Q: What does r2SCAN+U shifted to the HSE06 gap give for orthorhombic Na5NiO2(CO3) (space group #25)?
A: The refractive index n (λ → ∞) is 1.65, the ε_inf is 2.72, the real part of the complex refractive index at 589 nm is 1.70, the birefringence in the long-wavelength limit is 0.112, the birefringence (λ = 589 nm) is 0.139 and the Abbe number Vd is 15.

Q: What does r2SCAN+rVV10 shifted to the HSE06 gap give for monoclinic C14H10MnN6O4 (space group #9)?
A: The refractive index n (λ → ∞) is 1.67, the ε_inf is 2.80, the real part of the complex refractive index at 589 nm is 1.71, the birefringence in the long-wavelength limit is 0.129, the birefringence (λ = 589 nm) is 0.139 and the Abbe number Vd is 30.

Task: estimate the r2SCAN shifted to the HSE06 gap result for K3La3PuO8 (space group R-3m).
Answer: refractive index n (λ → ∞) 1.79, ε_inf 3.19, real part of the complex refractive index at 589 nm 1.82, birefringence in the long-wavelength limit 0.133, birefringence (λ = 589 nm) 0.146 and Abbe number Vd 38

Q: What does r2SCAN shifted to the HSE06 gap with spin–orbit coupling give for tetragonal Tl2AgCuCl4 (space group #121)?
A: The refractive index n (λ → ∞) is 2.15, the ε_inf is 4.62, the real part of the complex refractive index at 589 nm is 2.25, the birefringence in the long-wavelength limit is 0.122, the birefringence (λ = 589 nm) is 0.180 and the absorption threshold for vertical transitions at α = 1 μm⁻¹ is 2.47 eV.

Task: estimate the r2SCAN+rVV10 shifted to the HSE06 gap result for C10H18BrNO4S (space group P21).
Answer: refractive index n (λ → ∞) 1.64, ε_inf 2.68, real part of the complex refractive index at 589 nm 1.65, birefringence in the long-wavelength limit 0.037, birefringence (λ = 589 nm) 0.039 and Abbe number Vd 60

Q: What does r2SCAN+rVV10 shifted to the HSE06 gap give for triclinic C14H18O10S2 (space group #2)?
A: The refractive index n (λ → ∞) is 1.67, the ε_inf is 2.80, the real part of the complex refractive index at 589 nm is 1.71, the birefringence in the long-wavelength limit is 0.202, the birefringence (λ = 589 nm) is 0.225 and the Abbe number Vd is 29.

Q: What does r2SCAN shifted to the HSE06 gap give for trigonal LaPtAlO6 (space group #149)?
A: The refractive index n (λ → ∞) is 4.26, the ε_inf is 18.1, the real part of the complex refractive index at 589 nm is 1.97, the birefringence in the long-wavelength limit is 1.616, the birefringence (λ = 589 nm) is 0.043 and the absorption threshold for vertical transitions at α = 1 μm⁻¹ is 0.44 eV.

Q: What does r2SCAN+rVV10 shifted to the HSE06 gap give for BaTbAgS3 (space group C2/m)?
A: The refractive index n (λ → ∞) is 2.43, the ε_inf is 5.91, the real part of the complex refractive index at 589 nm is 2.61, the birefringence in the long-wavelength limit is 0.022, the birefringence (λ = 589 nm) is 0.084 and the absorption threshold for vertical transitions at α = 1 μm⁻¹ is 2.60 eV.